Calculations on the reaction Ru(EtCp)2 → C14H17Ru* + H* (dissociative adsorption) on Ir(111), with a quarter layer of O in fcc hollows (2×2) (in-plane supercell area 1.02 nm²) with rev-vdW-DF2//r2SCAN+rVV10 (remark: not checked against measurements) yield an adsorption energy of the reactant before it reacts (negative values mean binding) of -1.38 eV, an E_rxn (product vs. separated reactants) of -0.63 eV and a best-site reaction energy, separated reactants to product (best of the sites found) of -0.83 eV.
With r2SCAN, we obtain for amorphous gallium zinc oxide (Ga:Zn = 1:5 in atomic ratio) with interstitial oxygen (charge 0, as a peroxide ion, with O bonded to Zn at 1.94 Å, Zn at 2.00 Å, and O bonded to Zn at 1.96 Å, Zn at 1.97 Å) (remark: a learned potential made the glass) an O–O bond length of 1.497 Å, a maximum harmonic wavenumber ν̃_max of the defect atoms, host held fixed of 852 cm^-1 and a Bader charge averaged over those O atoms of -0.70 e.
Calculations on the etch step (*O)3SiF + CHF3(g) → (*O)2SiF2 + *OCHF2 (CHF3 breaking the Si-O back bond) on a-SiO₂ surface with OH coverage of 4.1 nm⁻² (cleavage of the 1.63 Å bond of the Si initially coordinated by F at 1.58 Å and O at 1.60, 1.61 and 1.63 Å, cell area 1.45 nm²) with transition-state theory on rev-vdW-DF2//r2SCAN+rVV10 (remark: r2SCAN+rVV10 missed its lab check on barriers; one patch of a glass that a learned potential made; one site of one small amorphous model; the reference surface relaxed to a lower form; the saddle may be that of another motion; the surface is metastable, as it has a lower form) yield a log10 of the elementary-step rate per free surface site in s⁻¹ from the gas at p = 1 Torr and T = 25 °C of -31.0, a log10 of the elementary-step rate per free surface site in s⁻¹ from the gas at p = 1 Torr and T = 250 °C of -17.0, a log10 of the elementary-step rate per free surface site in s⁻¹ from the gas at p = 1 Torr and T = 600 °C of -9.4, a common logarithm of the rate coefficient in s⁻¹ for crossing the barrier from the adsorbed state at 25 °C of -24.6, a common logarithm of the rate coefficient in s⁻¹ for crossing the barrier from the adsorbed state at 250 °C of -8.9 and a common logarithm of the rate coefficient in s⁻¹ for crossing the barrier from the adsorbed state at 600 °C of -0.5.
With HSE06 (partly with r2SCAN force constants) + T-matrix and Boltzmann transport, we obtain for a N substitutional on O (NO) in beta-Ga₂O₃ (C2/m, No. 12) (3-coordinated O site next to two Ga_tet, net charge -1, [defect] = 1x10^20 cm^-3, free-carrier scattering not included, orientational average) (remark: the same calculation in r2SCAN missed its lab check on dopants that give free carriers; the defect's scattering is probably a little low) a lattice thermal conductivity κL at 300 K for a boundary mean free path of 20 nm of 5.45 W/mK, a lattice thermal conductivity κL at 300 K for a boundary mean free path of 100 nm of 8.72 W/mK and a lattice thermal conductivity κL at 300 K for a boundary mean free path of 1000 nm of 13.1 W/mK.
With r2SCAN, we obtain for a Ga atom (bonded to 4 O; 3.72 Å from the defect) at an O vacancy holding two H (charge 0; as two H on metals; the missing O was bonded to 2 In, 1 Ga and 1 Zn; nearest metals Ga at 1.8 Å, In at 2.2 Å, In at 2.3 Å, Zn at 2.3 Å and In at 3.6 Å) in non-crystalline InGaZnO₄ formed by cooling at 270 kelvin per picosecond (remark: not checked against measurements; a learned potential made the glass; with the core hole its sign may differ) a Ga 1s binding energy shift in the initial-state approximation, relative to the Ga mean in the pristine film of -0.07 eV and a Ga 1s BE shift (initial state only, same atom, defective minus pristine) of 0.01 eV.
Calculations on interstitial Rh (Rhᵢ) in baddeleyite-type HfO₂ (spin-polarized, total moment 0 μB at charge state +1 and 1 μB at charge state 0) with r2SCAN (remark: one charge is never the lowest (negative U); this method missed its lab check) yield an ε(0/+) − Ev of 3.60 eV and a donor ionization energy (0/+) of 0.98 eV.
With r2SCAN+rVV10, we obtain for a freestanding (112)-oriented tetragonal Hf₀.₅Zr₀.₅O₂ (P42/nmc) thin film with a thickness of 8 cation layers (1 O replaced (2 Cl for each) per 37 Å² surface cell per side, layer-by-layer Hf/Zr ordering, indices of the 3.6 × 3.6 × 5.2 Å bulk cell) (remark: not checked against measurements) a bulk energy of the parent phase with respect to monoclinic P21/c bulk of 94.9 meV per cation.
Calculations on lutetium and tantalum co-doped o-Hf₀.₅Zr₀.₅O₂ (Pbcn), dopant contents 12.5% Lu and 12.5% Ta of cation sites (zero pressure, one Hf₁₂Zr₁₂Lu₄Ta₄O₆₄ SQS) with r2SCAN+rVV10 yield a mean net Bader charge of Lu of 2.23 e, a mean net Bader charge of Hf of 2.73 e, a mean net Bader charge of Zr of 2.70 e, a mean net Bader charge of Ta of 3.05 e and a mean net Bader charge of O of -1.35 e.